First-principles data

amorphous InGaZnO4 of low density (5.24 g/cm³), O atom (bonded to 2 Ga and 1 Zn; 2.78 Å from the defect) at an O vacancy (charge 0; the missing O was bonded to 1 In, 1 Ga and 1 Zn; nearest metals Ga at 1.5 Å, In at 1.9 Å, Zn at 3.0 Å, Zn at 3.4 Å and Zn at 3.7 Å) by r2SCAN meta-GGA (remark: not checked against measurements; a learned potential made the glass; with the core hole its sign may differ) => O 1s binding energy shift in the initial-state approximation, relative to the O mean in the pristine film -0.02 eV, O 1s BE shift (initial state only, same atom, defective minus pristine) 0.17 eV
non-crystalline SiO$_{2}$ with 4.1 surface OH per nm², reaction O-H* + SiMe3Cl → O-SiMe2Cl* + CH4 (first ligand exchange), cell cross-section 1.45 nm² parallel to the surface by transition-state theory on RPBE//r2SCAN+rVV10 (remark: r2SCAN+rVV10 missed its lab check on barriers; one patch of a glass that a learned potential made) => lg(r/s⁻¹) per free surface site, gas → TS, 1 Torr, 100 °C -28.8, lg(r/s⁻¹) per free surface site, gas → TS, 1 Torr, 200 °C -22.7, lg(r/s⁻¹) per free surface site, gas → TS, 1 Torr, 300 °C -18.6, lg(r/s⁻¹) per free surface site, gas → TS, 1 Torr, 400 °C -15.8
bare ruthenium(0001), reaction C3H8ClSi* + H2 → SiMe3Cl + H* at a full inhibitor layer of chlorotrimethylsilane (bound by SiMe3Cl → SiC3H8Cl* + ½ H2; 1.9 per nm²), cell footprint 1.57 nm² by RPBE//r2SCAN+rVV10 (remark: r2SCAN+rVV10 missed its lab check on layers' densities and losses; a barrierless path may exist; a higher saddle may lie on the way; some of the layer's molecules broke further as it was packed; the reference surface relaxed to a lower form; the surface rearranged as it relaxed) => transition-state level, with the zero of energy at the separated reactants 0.28 eV
Hf(MeCp)2Me(OMe) adsorbed on hydroxylated monoclinic HfO2(-111), with 2.3 terminal OH and 2.3 bridging OH per nm², associative (non-dissociative) adsorption at 0.76 nm⁻² by RPBE-D3//r2SCAN+rVV10 (remark: not checked against measurements) => energy of adsorption, negative when adsorption is favorable -1.21 eV